With r2SCAN+rVV10, we obtain for the etch step O2(g) → O (on 1 Ir) + O (on 3 Ir) (O2 breaking its O-O bond) on pristine Ir(111) surface (lateral cell area of 1.02 nm²) a r‡(O-O), bond cleaved in the reaction of 1.67 Å and a minimum possible magnitude of the TS imaginary frequency of 468 cm-1.
Calculations on the etch step H2O2(g) → H2O (near the surface, with no covalent bond to it) + O (on its neighbour Ge and a further Si), with the surface's Ge-Si parted (the first reaction of H2O2 near the Si-Ge back bond of (*Ge)(*Si)(*SiH)SiH; Ge in place of one of the site's Si neighbours) on mono-H-terminated Si(100)-(2×1) (one H bonded to each dimer atom) (lateral cell area of 1.18 nm²) with r2SCAN+rVV10 yield a r‡(O-O), bond cleaved in the reaction of 1.71 Å and a minimum possible magnitude of the TS imaginary frequency of 425 cm-1.